Calculated properties

1T-ZrTe2 in P-3m1, -1% uniaxial strain along [11-20]
functional: rev-vdW-DF2
DOS near EF (about ±0.2 eV): 0.337 states/eV per atom
mean Fermi velocity ⟨vF⟩: 4.859 10⁵ m/s
ΔE vs. the undeformed cell: 0.631 meV atom⁻¹
axial stress under uniaxial loading (tensile positive): -0.645 GPa

B2 TaRu in Pm-3m
functional: SCAN
DOS near EF (about ±0.2 eV): 1.480 states/eV per atom
mean Fermi velocity ⟨vF⟩: 3.417 10⁵ m/s

monoclinic Pt1 Ta1 Te4 in P2/m, #10
functional: r2SCAN+rVV10
DOS near EF (about ±0.2 eV): 0.600 states/eV per atom

BaIrO2 in Cmcm
functional: HSE06
DOS near EF (about ±0.2 eV): 0.354 states/eV per atom

monoclinic Ag2 Au4 Sn3 in C2/m, #12
functional: HSEsol+SOC
DOS near EF (about ±0.2 eV): 0.243 states/eV per atom

Sr in Im-3m, -0.75% biaxial strain in the (111) plane
functional: LDA
DOS near EF (about ±0.2 eV): 0.989 states/eV per atom
mean Fermi velocity ⟨vF⟩: 3.325 10⁵ m/s
ΔE vs. the undeformed cell: 0.674 meV atom⁻¹
direction-averaged in-plane stress σip (positive for tension): -0.289 GPa

cubic Cu1 Ni2 Sn1 in Fm-3m, #225, under biaxial strain of -3% in the (111) plane, other dimensions fixed
functional: LDA
DOS near EF (about ±0.2 eV): 0.467 states/eV per atom
mean Fermi velocity ⟨vF⟩: 6.928 10⁵ m/s
ΔE vs. the undeformed cell: 34.13 meV atom⁻¹
direction-averaged in-plane stress σip (positive for tension): -15.72 GPa

orthorhombic Ir2 Ti1 in Cmcm, #63
functional: LDA (VWN)
DOS near EF (about ±0.2 eV): 1.002 states/eV per atom

Ba4Pd in Pm-3m
functional: WC
DOS near EF (about ±0.2 eV): 0.860 states/eV per atom

tetragonal Al1 Co5 in P4/mmm, #123
functional: HSE06
DOS near EF (about ±0.2 eV): 0.326 states/eV per atom
degree of spin polarisation around EF: -36.73 %
maximum atom-resolved spin moment: 1.990 μ_B

cubic Cr4 In1 Mo1 in F-43m, #216, in the unit cell of MoCr4Al
functional: optPBE-vdW
DOS near EF (about ±0.2 eV): 0.686 states/eV per atom

MnFe3Co3 in Fmm2, -1.2% uniaxial strain along [010]
functional: r2SCAN
DOS near EF (about ±0.2 eV): 0.539 states/eV per atom
degree of spin polarisation around EF: -42.48 %
maximum atom-resolved spin moment: 3.301 μ_B
ΔE vs. the undeformed cell: 1.491 meV atom⁻¹
axial stress under uniaxial loading (tensile positive): -3.454 GPa

tetragonal Cd2 Fe3 Tl1 in P4/mmm, #123
functional: HSE06
DOS near EF (about ±0.2 eV): 0.254 states/eV per atom
degree of spin polarisation around EF: -17.76 %
maximum atom-resolved spin moment: 3.259 μ_B

V in Pm-3n
functional: MS2
DOS near EF (about ±0.2 eV): 1.249 states/eV per atom

cubic Ge1 Ni1 V6 in Pm-3, #200
functional: LDA
DOS near EF (about ±0.2 eV): 1.778 states/eV per atom
maximum atom-resolved spin moment: 0.000 μ_B

orthorhombic In2 Te1 in Fmm2, #42
functional: PBEsol
DOS near EF (about ±0.2 eV): 0.374 states/eV per atom
mean Fermi velocity ⟨vF⟩: 7.703 10⁵ m/s